Computed values

Within DFT (PBEsol), Ti6PtPb in Pm-3 is found to have a modulus of rigidity (G) of 70 GPa and a modulus of elasticity in tension of 180 GPa.

MgZnNbO2F3 in Pmn21 was studied in r2SCAN meta-GGA, where its modulus of rigidity (G) equals 68 GPa and its modulus of elasticity in tension equals 173 GPa.

CsGaTe2 in P41212 was studied in r²SCAN+rVV10, where its modulus of rigidity (G) equals 9 GPa and its modulus of elasticity in tension equals 23 GPa.

AgZn3 in Pmm2 was studied in r2SCAN meta-GGA, where its modulus of rigidity (G) equals 46 GPa and its modulus of elasticity in tension equals 119 GPa.

GaAl3 in P63/mmc was studied in r2SCAN meta-GGA, where its modulus of rigidity (G) equals 23 GPa and its modulus of elasticity in tension equals 62 GPa.

MnVSiO4 in Imma was studied in r²SCAN+U, where its modulus of rigidity (G) equals 94 GPa and its modulus of elasticity in tension equals 244 GPa.

Within r2SCAN meta-GGA, W6Fe6C in Fd-3m is found to have a modulus of rigidity (G) of 134 GPa and a modulus of elasticity in tension of 345 GPa.

Within DFT (PBEsol), Tc4GeSi in P4/mmm is found to have a modulus of rigidity (G) of 123 GPa and a modulus of elasticity in tension of 322 GPa.

Within r2SCAN meta-GGA, rhombohedral PbZrO3 in R3c is found to have a modulus of rigidity (G) of 55 GPa and a modulus of elasticity in tension of 136 GPa.

Mg7Cd3Se2S8 in P3m1 was studied in r2SCAN meta-GGA, where its modulus of rigidity (G) equals 19 GPa and its modulus of elasticity in tension equals 50 GPa.

Within r2SCAN meta-GGA, Cu2CdGeTe2S2 in C2 is found to have a modulus of rigidity (G) of 26 GPa and a modulus of elasticity in tension of 67 GPa.

Within r²SCAN+U, Ni-diopside (CaNiSi2O6) is found to have a modulus of rigidity (G) of 70 GPa and a modulus of elasticity in tension of 176 GPa.

tetradymite-type Bi2TeSe2 was studied in r²SCAN+rVV10, where its modulus of rigidity (G) equals 20 GPa and its modulus of elasticity in tension equals 49 GPa.

Na2HgCd3Te5 in P-1 was studied in r2SCAN meta-GGA, where its modulus of rigidity (G) equals 6 GPa and its modulus of elasticity in tension equals 16 GPa.

ScAlO3 in Pbca was studied in r2SCAN meta-GGA, where its modulus of rigidity (G) equals 74 GPa and its modulus of elasticity in tension equals 193 GPa. Measurements on ScAlO3 (perovskite, Pnma) find a shear modulus of 140 GPa (isotropic aggregate value).

orthorhombic CaZrO3 was studied in r2SCAN meta-GGA, where its modulus of rigidity (G) equals 94 GPa and its modulus of elasticity in tension equals 236 GPa. Experiment gives CaZrO3 (Pnma) a Young's modulus of 180 GPa (ceramic).